Calculated properties

| Crystal | Space group | System | Functional | Remark | Result |
|---|---|---|---|---|---|
| Sr3MgAg2 | P4/mmm | - | MS0 | - | D(E) averaged from about 0.2 eV below to about 0.2 eV above EF 0.886 states/eV per atom |
| Cr3TiW2 | Amm2, #38 | - | PBEsol | - | D(E) averaged from about 0.2 eV below to about 0.2 eV above EF 0.540 states/eV per atom; arithmetic mean of the Voigt and Reuss shear moduli 103.9 GPa; Hill-averaged Young's modulus 274.4 GPa; ν (Hill average) 0.320; longitudinal wave velocity of the polycrystalline aggregate 5.754 km s⁻¹; transverse wave speed cT in a polycrystalline solid 2.961 km s⁻¹ |
| W2VZrN2 | Amm2, #38 | - | PBEsol | - | D(E) averaged from about 0.2 eV below to about 0.2 eV above EF 0.587 states/eV per atom; direction-averaged Drude plasma frequency 3.589 eV; mean ρ0 × λ over crystal directions 13.00 10⁻¹⁶ Ω m² |
| Sb2Se | P4/nmm, #129 | - | r2SCAN+rVV10 | - | D(E) averaged from about 0.2 eV below to about 0.2 eV above EF 0.379 states/eV per atom |
| IrZn2Mg | Fm-3m, #225 | - | AM05+SOC | - | D(E) averaged from about 0.2 eV below to about 0.2 eV above EF 0.380 states/eV per atom; mean Fermi velocity ⟨vF⟩ 7.723 10⁵ m/s |
| Hf2AlC | R3m | - | HSE12 | - | D(E) averaged from about 0.2 eV below to about 0.2 eV above EF 0.185 states/eV per atom; mean Fermi velocity ⟨vF⟩ 7.679 10⁵ m/s |
| Pd5CuTi2 | I4/mmm, #139 | biaxial ε∥ = -3.6%, (001) plane | r2SCAN | doubtful: two programs disagree under PBEsol | D(E) averaged from about 0.2 eV below to about 0.2 eV above EF 0.664 states/eV per atom |
| AgIn3Au2 | R3m, #160 | - | HSE06 | - | D(E) averaged from about 0.2 eV below to about 0.2 eV above EF 0.280 states/eV per atom |
| Zn2YCa | Fm-3m, #225 | - | HSE12s+SOC | - | D(E) averaged from about 0.2 eV below to about 0.2 eV above EF 0.525 states/eV per atom; mean Fermi velocity ⟨vF⟩ 6.435 10⁵ m/s |
| LuSi | Cmcm | on the lattice of HfSi | LAK | - | D(E) averaged from about 0.2 eV below to about 0.2 eV above EF 0.480 states/eV per atom |
| GaCuPdIr | F-43m, #216 | biaxial ε∥ = -1%, (001) plane | WC | - | D(E) averaged from about 0.2 eV below to about 0.2 eV above EF 0.352 states/eV per atom; mean Fermi velocity ⟨vF⟩ 5.653 10⁵ m/s |
| ordered TiIn0.5Ga0.5 | P4/mmm, #123 | - | HSEsol | - | D(E) averaged from about 0.2 eV below to about 0.2 eV above EF 0.492 states/eV per atom; mean Fermi velocity ⟨vF⟩ 4.302 10⁵ m/s |